DFT results

W2GeSiO8 (I-4) / r2SCAN / DOS within ~0.4 eV of E_F 0.396 states/eV per atom